First-principles data

formula & system & method & remark & product-state length of the new O-Hf bond [Å] \\
\hline
Cl-terminated m-HfO$_{2}$(-111) (9.2 Cl nm⁻²) & ligand transfer Cl* + Htfac → tfac* + HCl (tfac = trifluoroacetylacetonate), which hands tfac to a top Hf atom (originally bonded to 4 O and 3 Cl), in-plane supercell area: 1.31 nm2 & r²SCAN+rVV10 & a far lower form of the product probably exists; includes the strain of a crowded layer & 2.13 \\